Relaxed structures from a DFT study of interstitial B at the coincidence interface of B20 CoSi(001) with N-terminated TiN(111)

They can include metastable forms and reference structures, such as a clean host or a free molecule. Learned potentials proposed many of the starting structures, and made any amorphous part.

A slab (BCo72N60Si72Ti45, net moment 2.1 μB), relaxed in r2SCAN with the first 54 atoms held:
250
Lattice="8.7644 0 0 -4.3822 13.1466 0 0 0 33.54" pbc="T T F"
Ti 0.09 1.75 12.358
Ti 4.493 4.379 12.439
Ti 5.977 6.956 12.363
Ti 0.124 12.297 12.391
Ti 3.074 1.722 12.526
Ti 6.015 1.684 12.485
Ti -1.369 4.309 12.524
Ti 1.597 4.384 12.499
Ti 3.064 6.923 12.493
Ti 0.034 7.047 12.517
Ti 1.582 9.596 12.526
Ti 4.477 9.56 12.533
Ti -2.784 12.291 12.535
Ti -1.312 9.662 12.608
Ti 3.059 12.15 12.653
N 1.532 2.603 13.435
N 5.948 5.239 13.408
N 1.576 13.132 13.424
N 3.077 0.031 13.474
N 4.574 2.638 13.506
N 7.462 2.602 13.509
N 3.011 5.203 13.504
N 0.084 5.272 13.478
N 4.559 7.703 13.53
N 0.142 0.105 13.58
N -1.406 7.953 13.558
N 3.033 10.432 13.644
N 0.186 10.664 13.57
N 1.567 7.877 13.677
N -2.846 10.471 13.704
Co 2.188 0.262 15.104
Si 5.294 2.733 15.118
Si 1.304 2.799 15.143
Si 5.327 7.133 15.095
Co -2.133 9.058 15.113
Co 2.132 9.245 15.105
Si 0.887 11.247 15.142
Co 6.234 0.248 15.21
Si -0.209 4.94 15.222
Co 2.172 4.979 15.244
Co 6.237 5.01 15.233
Si 1.281 7.085 15.272
Si -3.098 11.272 15.275
Si 8.546 0.301 15.36
Co 7.627 2.656 15.5
Co 3.392 11.308 16.004
Si 4.17 0.264 16.083
Si 4.188 4.735 16.123
Si -0.113 9.065 16.114
Si 4.215 9.076 16.132
Co -0.956 6.961 16.166
Co 3.294 2.582 16.253
Co 3.347 6.999 16.317
Co -1.056 11.274 16.318
B 1.584 4.457 6.14
N 1.583 2.973 6.395
N 5.965 0.015 6.514
N 0.15 0.052 6.5
N 3.013 0.055 6.497
N 4.496 2.649 6.546
N 7.432 2.647 6.543
N 0.321 5.173 6.458
N 2.842 5.173 6.455
N 5.962 5.298 6.47
N -1.329 7.887 6.509
N 4.489 7.886 6.514
N -2.801 10.525 6.545
N 3.055 10.549 6.54
N 0.109 10.554 6.532
N 1.581 7.936 6.572
Ti 1.582 1.034 7.142
Ti -1.315 6.184 7.234
Ti 4.472 6.176 7.229
Ti 4.514 0.907 7.305
Ti 7.419 0.908 7.306
Ti 5.964 3.574 7.288
Ti -2.806 8.793 7.314
Ti 0.103 8.864 7.327
Ti 3.06 8.864 7.342
Ti -1.357 11.463 7.304
Ti 1.583 11.451 7.318
Ti 4.52 11.463 7.318
Ti 0.002 3.489 7.513
Ti 3.161 3.482 7.523
Ti 1.578 6.368 7.508
N 5.971 6.992 8.745
N 5.962 1.729 8.812
N 0.135 1.768 8.768
N 3.026 1.765 8.761
N -1.346 4.383 8.765
N 4.504 4.393 8.767
N 0.113 6.996 8.801
N 3.041 6.994 8.802
N -1.335 9.627 8.822
N 1.578 9.641 8.846
N 4.502 9.625 8.823
N -2.804 12.249 8.822
N 0.117 12.264 8.805
N 3.053 12.265 8.805
N 1.582 4.359 8.909
Ti 3.022 0.013 9.927
Ti 5.959 5.279 9.919
Ti -1.331 7.902 9.947
Ti 1.578 2.628 9.974
Ti 4.521 2.601 9.992
Ti 7.391 2.62 9.962
Ti 0.122 5.257 10.023
Ti 3.03 5.258 9.987
Ti 1.582 7.917 10.041
Ti 4.481 7.882 9.974
Ti -2.803 10.495 10.015
Ti 0.121 10.524 9.977
Ti 3.055 10.498 10.02
Ti -4.256 13.127 9.966
Ti 1.609 13.137 9.954
N 1.593 0.855 11.187
N 4.503 0.884 11.171
N 7.429 0.853 11.156
N 0.098 3.504 11.164
N 3.044 3.486 11.19
N 5.969 3.49 11.157
N -1.33 6.149 11.162
N 1.558 6.138 11.219
N 4.491 6.114 11.167
N -2.798 8.78 11.211
N 0.103 8.788 11.244
N -1.355 11.389 11.208
N 1.609 11.38 11.205
N 3.043 8.737 11.258
N 4.503 11.369 11.261
Co 1.007 1.594 17.076
Co 5.559 1.697 17.278
Si 6.506 3.892 17.303
Si 1.96 3.914 17.408
Co 1.144 6.014 17.409
Si -2.33 8.254 17.446
Co -3.236 10.381 17.394
Co 1.185 10.422 17.413
Si 2.046 12.641 17.382
Si -2.402 12.691 17.405
Co 5.55 6.049 17.46
Si 2.023 8.309 17.49
Si 7.748 1.696 18.06
Si -0.957 6.026 18.233
Si 3.408 1.666 18.255
Co 4.329 3.82 18.327
Si 3.412 6.058 18.331
Si -0.956 10.438 18.341
Si 3.385 10.484 18.255
Co -0.092 12.607 18.332
Co 4.274 12.584 18.308
Co -0.116 3.782 18.351
Co -0.088 8.19 18.353
Co 4.299 8.22 18.369
Co 6.48 0.381 19.542
Co 2.059 0.376 19.566
Si 1.199 2.48 19.608
Si 5.617 2.483 19.592
Co 2.075 4.724 19.585
Co 6.479 4.723 19.556
Co -2.3 9.124 19.612
Co 2.081 9.14 19.622
Si -3.174 11.277 19.647
Si 1.219 11.287 19.648
Si 1.216 6.874 19.664
Si 5.61 6.88 19.668
Si 8.596 0.329 20.431
Si 4.223 0.322 20.451
Co 3.343 2.545 20.479
Co 7.721 2.56 20.487
Si -0.153 4.687 20.462
Si 4.228 4.681 20.465
Co -1.026 6.92 20.52
Co 3.353 6.928 20.529
Si -0.158 9.071 20.488
Si 4.22 9.087 20.484
Co -1.028 11.325 20.523
Co 3.353 11.328 20.51
Co 1.157 1.634 21.777
Co 5.55 1.633 21.765
Si 2.032 3.864 21.833
Si 6.419 3.865 21.84
Co 1.162 6.009 21.799
Co 5.545 6.002 21.789
Si -2.346 8.255 21.849
Co -3.222 10.403 21.794
Co 1.158 10.407 21.793
Si -2.355 12.646 21.832
Si 2.037 12.65 21.827
Si 2.034 8.258 21.851
Si 3.406 1.683 22.636
Si 7.786 1.682 22.639
Co -0.108 3.822 22.706
Co 4.273 3.821 22.699
Si -0.975 6.06 22.656
Si 3.408 6.06 22.658
Co -0.108 8.209 22.715
Co 4.275 8.21 22.713
Si -0.979 10.452 22.659
Si 3.404 10.454 22.654
Co -0.106 12.597 22.698
Co 4.273 12.598 22.699
Co 2.094 0.375 23.975
Co 6.475 0.374 23.977
Si 1.203 2.509 24.048
Si 5.585 2.507 24.045
Co 2.094 4.749 23.981
Co 6.475 4.751 23.982
Co -2.288 9.137 23.988
Co 2.093 9.14 23.986
Si 1.204 6.891 24.056
Si 5.586 6.891 24.055
Si -3.18 11.279 24.052
Si 1.203 11.281 24.052
Si 4.219 0.309 24.861
Si 8.6 0.309 24.862
Co 3.338 2.534 24.869
Co 7.719 2.535 24.871
Si -0.162 4.687 24.866
Si 4.221 4.687 24.865
Co -1.044 6.915 24.879
Co 3.338 6.916 24.878
Si -0.164 9.073 24.871
Si 4.219 9.073 24.869
Co -1.045 11.303 24.876
Co 3.338 11.302 24.875
Co 1.197 1.603 26.149
Co 5.58 1.604 26.149
Co 1.198 5.984 26.155
Co 5.58 5.984 26.155
Co -3.186 10.37 26.155
Co 1.197 10.37 26.154
Si 2.07 3.837 26.415
Si 6.452 3.837 26.416
Si -2.314 8.222 26.417
Si 2.068 8.222 26.418
Si -2.314 12.605 26.417
Si 2.069 12.606 26.414
Si 3.438 1.606 27.034
Si 7.819 1.606 27.034
Co -0.125 3.777 26.99
Co 4.257 3.777 26.989
Si -0.944 5.985 27.04
Si 3.438 5.985 27.039
Co -0.126 8.161 26.994
Co 4.256 8.161 26.993
Si -0.946 10.372 27.039
Si 3.437 10.371 27.038
Co -0.125 12.546 26.989
Co 4.256 12.545 26.989

A slab (BCo72N60Si72Ti45, net moment 2.4 μB), relaxed in r2SCAN with the first 54 atoms held:
250
Lattice="8.7644 0 0 -4.3822 13.1466 0 0 0 33.54" pbc="T T F"
Ti 0.09 1.75 12.358
Ti 4.493 4.379 12.439
Ti 5.977 6.956 12.363
Ti 0.124 12.297 12.391
Ti 3.074 1.722 12.526
Ti 6.015 1.684 12.485
Ti -1.369 4.309 12.524
Ti 1.597 4.384 12.499
Ti 3.064 6.923 12.493
Ti 0.034 7.047 12.517
Ti 1.582 9.596 12.526
Ti 4.477 9.56 12.533
Ti -2.784 12.291 12.535
Ti -1.312 9.662 12.608
Ti 3.059 12.15 12.653
N 1.532 2.603 13.435
N 5.948 5.239 13.408
N 1.576 13.132 13.424
N 3.077 0.031 13.474
N 4.574 2.638 13.506
N 7.462 2.602 13.509
N 3.011 5.203 13.504
N 0.084 5.272 13.478
N 4.559 7.703 13.53
N 0.142 0.105 13.58
N -1.406 7.953 13.558
N 3.033 10.432 13.644
N 0.186 10.664 13.57
N 1.567 7.877 13.677
N -2.846 10.471 13.704
Co 2.188 0.262 15.104
Si 5.294 2.733 15.118
Si 1.304 2.799 15.143
Si 5.327 7.133 15.095
Co -2.133 9.058 15.113
Co 2.132 9.245 15.105
Si 0.887 11.247 15.142
Co 6.234 0.248 15.21
Si -0.209 4.94 15.222
Co 2.172 4.979 15.244
Co 6.237 5.01 15.233
Si 1.281 7.085 15.272
Si -3.098 11.272 15.275
Si 8.546 0.301 15.36
Co 7.627 2.656 15.5
Co 3.392 11.308 16.004
Si 4.17 0.264 16.083
Si 4.188 4.735 16.123
Si -0.113 9.065 16.114
Si 4.215 9.076 16.132
Co -0.956 6.961 16.166
Co 3.294 2.582 16.253
Co 3.347 6.999 16.317
Co -1.056 11.274 16.318
N 0.122 0.021 6.531
N 3.042 0.026 6.529
N 5.964 0.025 6.524
N 1.582 2.661 6.504
N 4.502 2.661 6.503
N 7.426 2.661 6.499
N 0.123 5.304 6.514
N 3.039 5.304 6.512
N 5.963 5.306 6.503
N -1.339 7.935 6.531
N 1.583 7.93 6.54
N 4.499 7.934 6.536
N -2.802 10.549 6.55
N 0.122 10.549 6.544
N 3.043 10.546 6.552
Ti 1.579 0.946 7.275
Ti 4.504 0.944 7.272
Ti 7.427 0.946 7.271
Ti 0.122 3.581 7.259
Ti 3.042 3.582 7.263
Ti 5.963 3.582 7.252
Ti -1.34 6.212 7.279
Ti 1.581 6.21 7.294
Ti 4.503 6.208 7.279
Ti -2.804 8.829 7.312
Ti 0.123 8.83 7.309
Ti 3.042 8.832 7.323
Ti -1.34 11.456 7.306
Ti 1.583 11.459 7.309
Ti 4.502 11.454 7.323
N 0.121 1.744 8.816
N 3.042 1.745 8.82
N 5.964 1.741 8.814
N -1.342 4.372 8.8
N 1.583 4.37 8.812
N 4.5 4.38 8.802
N 0.119 7.014 8.837
N 3.034 7.011 8.837
N 5.969 7.016 8.82
N 0.123 12.251 8.841
N 3.046 12.251 8.844
N -1.337 9.64 8.859
N 1.577 9.632 8.869
N 4.504 9.639 8.858
N -2.802 12.255 8.854
Ti 3.028 0 9.935
Ti 1.578 2.637 9.912
Ti 4.504 2.636 9.935
Ti 7.42 2.666 9.882
Ti 3.038 5.276 9.927
Ti 5.96 5.293 9.919
Ti 1.61 13.14 9.945
Ti 0.119 5.291 9.973
Ti -1.337 7.916 9.954
Ti 1.584 7.895 10.007
Ti 4.485 7.901 9.986
Ti -2.807 10.496 10.02
Ti 0.127 10.52 9.97
Ti 3.053 10.496 10.022
Ti -4.267 13.12 9.984
N 0.106 3.502 11.142
N 5.969 3.494 11.139
N 1.592 0.863 11.187
N 4.505 0.898 11.166
N 7.428 0.865 11.156
N 3.038 3.496 11.169
N -1.326 6.144 11.161
N 1.559 6.131 11.203
N 4.488 6.108 11.163
N -2.799 8.778 11.224
N 0.11 8.78 11.246
N -1.351 11.396 11.216
N 1.608 11.383 11.21
N 3.036 8.729 11.258
N 4.5 11.371 11.272
Co 1.008 1.594 17.075
Co 5.558 1.697 17.279
Si 6.506 3.892 17.302
Si 1.959 3.914 17.408
Co 1.143 6.014 17.408
Si -2.329 8.253 17.446
Co -3.235 10.38 17.394
Co 1.186 10.421 17.412
Si 2.046 12.641 17.381
Si -2.401 12.691 17.405
Co 5.551 6.049 17.46
Si 2.024 8.308 17.49
Si 7.749 1.695 18.059
Si -0.957 6.026 18.232
Si 3.407 1.665 18.255
Co -0.116 3.781 18.349
Co 4.328 3.821 18.326
Si 3.412 6.059 18.331
Si -0.955 10.437 18.341
Si 3.386 10.483 18.255
Co -0.092 12.606 18.332
Co 4.275 12.583 18.308
Co -0.087 8.191 18.353
Co 4.3 8.22 18.369
Co 6.48 0.38 19.542
Co 2.058 0.375 19.566
Si 1.197 2.479 19.607
Si 5.617 2.482 19.589
Co 2.074 4.724 19.584
Co 6.479 4.723 19.555
Co -2.298 9.123 19.613
Co 2.083 9.14 19.624
Si -3.173 11.276 19.648
Si 1.22 11.286 19.649
Si 1.217 6.874 19.665
Si 5.612 6.881 19.668
Si 4.221 0.322 20.449
Si 8.596 0.328 20.431
Co 3.339 2.543 20.475
Co 7.723 2.559 20.486
Si -0.152 4.686 20.462
Si 4.226 4.681 20.462
Co -1.023 6.92 20.521
Co 3.353 6.929 20.527
Si -0.155 9.07 20.49
Si 4.222 9.086 20.485
Co -1.027 11.323 20.523
Co 3.355 11.326 20.511
Co 1.156 1.633 21.779
Co 5.55 1.632 21.759
Si 2.026 3.864 21.832
Si 6.417 3.865 21.83
Co 1.162 6.01 21.8
Co 5.548 6.004 21.786
Co -3.218 10.402 21.795
Co 1.162 10.406 21.795
Si -2.354 12.645 21.832
Si 2.039 12.649 21.825
Si -2.342 8.253 21.851
Si 2.037 8.255 21.854
Si 3.397 1.681 22.631
Si 7.79 1.688 22.641
Co -0.108 3.826 22.712
Co 4.262 3.817 22.687
Si -0.971 6.059 22.659
Si 3.407 6.058 22.655
Co -0.102 8.205 22.723
Co 4.279 8.206 22.715
Si -0.976 10.451 22.659
Si 3.408 10.451 22.654
Co -0.107 12.598 22.698
Co 4.276 12.597 22.7
Co 2.091 0.376 23.981
Co 6.484 0.374 23.969
Si 5.573 2.5 24.013
Co 6.459 4.734 23.97
Co 2.088 4.751 23.979
Co -2.281 9.136 23.991
Co 2.1 9.136 23.991
Si 1.21 11.281 24.048
Si 1.199 2.516 24.053
Si 1.207 6.882 24.07
Si 5.595 6.887 24.054
Si -3.175 11.278 24.053
Si 4.224 4.683 24.844
Si 4.222 0.314 24.853
Si 8.609 0.312 24.86
Co 3.331 2.543 24.865
Co 7.7 2.544 24.882
Si -0.202 4.688 24.898
Co -1.038 6.917 24.888
Co 3.349 6.897 24.884
Si -0.154 9.08 24.872
Si 4.228 9.064 24.871
Co -1.039 11.311 24.877
Co 3.346 11.3 24.875
B 6.253 3.746 25.839
Co 5.592 1.614 26.102
Co 1.207 1.623 26.163
Co 5.629 5.939 26.156
Co 1.196 5.954 26.17
Co -3.178 10.367 26.156
Co 1.21 10.379 26.154
Si -2.294 8.224 26.431
Si 2.085 8.215 26.419
Si -2.311 12.613 26.413
Si 2.072 12.611 26.396
Si 2.09 3.83 26.488
Co 4.421 3.759 26.91
Si 3.463 1.64 27.02
Si 7.806 1.587 27.012
Co -0.24 3.769 27.007
Si 3.474 5.941 27.034
Co 4.274 8.135 26.984
Co -0.096 8.197 26.994
Si -0.934 10.387 27.037
Si 3.448 10.358 27.033
Co 4.26 12.544 26.989
Co -0.12 12.569 26.989
Si -0.92 6.07 27.095
Si 6.417 4.195 27.878

A slab (BCo72N60Si72Ti45, net moment 0.4 μB), relaxed in r2SCAN with the first 54 atoms held:
250
Lattice="8.7644 0 0 -4.3822 13.1466 0 0 0 33.54" pbc="T T F"
Ti 0.09 1.75 12.358
Ti 4.493 4.379 12.439
Ti 5.977 6.956 12.363
Ti 0.124 12.297 12.391
Ti 3.074 1.722 12.526
Ti 6.015 1.684 12.485
Ti -1.369 4.309 12.524
Ti 1.597 4.384 12.499
Ti 3.064 6.923 12.493
Ti 0.034 7.047 12.517
Ti 1.582 9.596 12.526
Ti 4.477 9.56 12.533
Ti -2.784 12.291 12.535
Ti -1.312 9.662 12.608
Ti 3.059 12.15 12.653
N 1.532 2.603 13.435
N 5.948 5.239 13.408
N 1.576 13.132 13.424
N 3.077 0.031 13.474
N 4.574 2.638 13.506
N 7.462 2.602 13.509
N 3.011 5.203 13.504
N 0.084 5.272 13.478
N 4.559 7.703 13.53
N 0.142 0.105 13.58
N -1.406 7.953 13.558
N 3.033 10.432 13.644
N 0.186 10.664 13.57
N 1.567 7.877 13.677
N -2.846 10.471 13.704
Co 2.188 0.262 15.104
Si 5.294 2.733 15.118
Si 1.304 2.799 15.143
Si 5.327 7.133 15.095
Co -2.133 9.058 15.113
Co 2.132 9.245 15.105
Si 0.887 11.247 15.142
Co 6.234 0.248 15.21
Si -0.209 4.94 15.222
Co 2.172 4.979 15.244
Co 6.237 5.01 15.233
Si 1.281 7.085 15.272
Si -3.098 11.272 15.275
Si 8.546 0.301 15.36
Co 7.627 2.656 15.5
Co 3.392 11.308 16.004
Si 4.17 0.264 16.083
Si 4.188 4.735 16.123
Si -0.113 9.065 16.114
Si 4.215 9.076 16.132
Co -0.956 6.961 16.166
Co 3.294 2.582 16.253
Co 3.347 6.999 16.317
Co -1.056 11.274 16.318
N 0.122 0.021 6.53
N 3.042 0.026 6.529
N 5.964 0.025 6.524
N 1.582 2.661 6.504
N 4.502 2.662 6.503
N 7.426 2.661 6.499
N 0.123 5.304 6.514
N 3.039 5.304 6.512
N 5.963 5.306 6.503
N -1.339 7.935 6.531
N 1.583 7.931 6.539
N 4.499 7.934 6.536
N -2.802 10.55 6.549
N 0.122 10.549 6.544
N 3.043 10.546 6.552
Ti 1.579 0.946 7.275
Ti 4.505 0.944 7.272
Ti 7.428 0.946 7.271
Ti 0.122 3.582 7.259
Ti 3.042 3.583 7.263
Ti 5.963 3.583 7.252
Ti -1.34 6.212 7.279
Ti 1.581 6.21 7.294
Ti 4.503 6.208 7.279
Ti -2.804 8.829 7.311
Ti 0.122 8.83 7.309
Ti 3.042 8.832 7.323
Ti -1.34 11.456 7.306
Ti 1.583 11.459 7.309
Ti 4.502 11.454 7.323
N 0.121 1.745 8.816
N 3.042 1.745 8.82
N 5.964 1.741 8.814
N -1.342 4.372 8.8
N 1.583 4.371 8.812
N 4.5 4.38 8.802
N 0.119 7.015 8.837
N 3.034 7.011 8.837
N 5.969 7.016 8.82
N 0.123 12.251 8.841
N 3.047 12.251 8.844
N -1.337 9.64 8.859
N 1.577 9.633 8.869
N 4.504 9.639 8.858
N -2.802 12.255 8.854
Ti 3.028 0 9.935
Ti 1.578 2.637 9.912
Ti 4.504 2.636 9.935
Ti 7.42 2.666 9.882
Ti 3.038 5.276 9.927
Ti 5.96 5.293 9.919
Ti 1.61 13.14 9.945
Ti 0.119 5.291 9.973
Ti -1.337 7.916 9.954
Ti 1.584 7.895 10.007
Ti 4.485 7.901 9.986
Ti -2.807 10.496 10.02
Ti 0.127 10.52 9.97
Ti 3.053 10.496 10.022
Ti -4.267 13.12 9.984
N 0.106 3.503 11.142
N 5.969 3.494 11.139
N 1.592 0.863 11.187
N 4.505 0.898 11.166
N 7.428 0.865 11.156
N 3.038 3.496 11.169
N -1.326 6.144 11.161
N 1.559 6.131 11.203
N 4.488 6.108 11.163
N -2.799 8.778 11.224
N 0.11 8.78 11.246
N -1.351 11.396 11.216
N 1.608 11.383 11.21
N 3.036 8.729 11.258
N 4.5 11.371 11.272
Co 1.009 1.594 17.076
Co 5.558 1.697 17.279
Si 6.506 3.892 17.301
Si 1.96 3.914 17.407
Co 1.143 6.015 17.408
Si -2.33 8.254 17.447
Co -3.236 10.38 17.395
Co 1.185 10.422 17.413
Si 2.045 12.641 17.382
Si -2.402 12.69 17.405
Co 5.55 6.05 17.459
Si 2.024 8.309 17.49
Si 7.748 1.694 18.058
Si -0.957 6.027 18.231
Si 3.407 1.664 18.254
Co -0.115 3.781 18.348
Co 4.328 3.821 18.325
Si 3.412 6.06 18.33
Si -0.957 10.438 18.342
Si 3.385 10.484 18.256
Co -0.092 12.605 18.333
Co 4.274 12.583 18.308
Co -0.088 8.192 18.353
Co 4.298 8.222 18.369
Co 6.48 0.378 19.543
Co 2.058 0.373 19.566
Si 1.199 2.478 19.604
Si 5.616 2.481 19.588
Co 2.075 4.725 19.583
Co 6.479 4.724 19.552
Co -2.301 9.125 19.614
Co 2.08 9.143 19.625
Si 1.216 6.876 19.663
Si 5.61 6.883 19.666
Si -3.177 11.274 19.651
Si 1.218 11.287 19.652
Si 8.596 0.325 20.43
Si 4.22 0.319 20.45
Co 3.343 2.543 20.474
Co 7.722 2.558 20.482
Si -0.152 4.689 20.458
Si 4.228 4.683 20.459
Co -1.026 6.922 20.517
Co 3.352 6.931 20.526
Si -0.158 9.074 20.49
Si 4.218 9.09 20.487
Co -1.032 11.322 20.526
Co 3.354 11.327 20.515
Co 1.158 1.631 21.772
Co 5.552 1.63 21.76
Si 2.031 3.863 21.826
Si 6.421 3.869 21.83
Co 1.165 6.009 21.796
Co 5.547 6.006 21.785
Co -3.227 10.402 21.806
Co 1.158 10.412 21.802
Si -2.361 12.639 21.832
Si 2.036 12.647 21.828
Si -2.346 8.257 21.851
Si 2.036 8.261 21.853
Si 3.404 1.682 22.631
Si 7.791 1.681 22.63
Si -0.972 6.061 22.649
Co -0.104 3.822 22.696
Co 4.271 3.822 22.685
Si 3.408 6.058 22.652
Co -0.105 8.209 22.713
Co 4.269 8.212 22.714
Si -0.983 10.449 22.666
Si 3.399 10.464 22.677
Co -0.112 12.594 22.701
Co 4.273 12.594 22.71
Co 2.097 0.366 23.968
Co 6.473 0.381 23.98
Si 1.206 2.501 24.048
Si 5.589 2.522 24.014
Co 2.096 4.741 23.976
Co 6.479 4.754 23.969
Si 5.591 6.894 24.049
Co -2.292 9.129 23.993
Co 2.101 9.135 23.996
Si 1.209 6.886 24.051
Si -3.186 11.275 24.075
Si 1.196 11.282 24.07
Si 4.225 0.306 24.848
Co 7.732 2.548 24.845
Si 8.589 0.304 24.861
Co 3.337 2.522 24.867
Si -0.157 4.689 24.853
Si 4.222 4.674 24.853
Co -1.04 6.913 24.876
Co 3.345 6.904 24.869
Si -0.162 9.062 24.863
Si 4.23 9.07 24.866
Co -1.031 11.317 24.882
Co 3.299 11.318 24.937
B 2.149 12.945 26.019
Co 5.613 1.617 26.089
Co 5.579 5.97 26.139
Co 1.193 1.559 26.154
Co 1.201 5.973 26.15
Co 1.204 10.33 26.17
Co -3.188 10.389 26.181
Si 2.076 3.815 26.416
Si 6.462 3.842 26.397
Si -2.32 8.213 26.407
Si 2.066 8.181 26.417
Si -2.288 12.591 26.492
Co 0.049 12.526 26.917
Si 3.483 1.557 27.024
Si 7.791 1.644 27.017
Co -0.114 3.782 26.977
Co 4.267 3.751 26.974
Si -0.948 5.978 27.032
Si 3.439 5.954 27.025
Co 4.267 8.117 26.981
Co -0.141 8.156 27
Si -0.958 10.384 27.017
Co 4.1 12.587 27.005
Si 3.45 10.259 27.055
Si 2 11.996 27.87
